First-principles data

Formula	Space group	Case	Method	Remark	E_surf [J/m^2]
Na2CuF4(010)	P21/c	4.6 Å film	GGA-PBEsol	-	0.33
Sc2SnN(11-20)	P63/mmc	8.2 Å film	MS0	doubtful: it includes the strain energy of another functional's geometry	1.55
Ru2PtGa3	P4/mmm	(110) surface, 8.6 Å film	PET-OMAD-S (machine-learned potential)	-	1.47
BaYPd2Ga2(11-20)	P-3m1	9.0 Å film	r²SCAN+SOC	doubtful: it includes the strain energy of another functional's geometry	0.97
Tl2PtCl4Br2(101)	I4/mmm	11.4 Å film	PET-MAD-S 1.6 (machine-learned potential)	-	0.09
GaAl4As3Sb2(100)	I-4m2	6.2 Å film	GGA-PBEsol	-	0.72
Mg4ScZn5	P4/mmm	(101) surface, 12.8 Å film	HISS	doubtful: it includes the strain energy of another functional's geometry	1.09
YNiAl2(100)	Cmmm	6.2 Å film	HSE	doubtful: it includes the strain energy of another functional's geometry	1.57
MgNbOsGa(110)	F-43m	6.6 Å film	GGA-PBEsol	-	2.02
Mg8Rh2Au(001)	C2/m	6.2 Å film	BEEF-vdW	doubtful: it includes the strain energy of another functional's geometry	1.12
Rb4Hg2O(110)	C2/m	8.2 Å film	GGA-PBEsol	-	0.15
Sc2TiB6(10-10)	P6/mmm	4.6 Å film	r²SCAN	-	3.00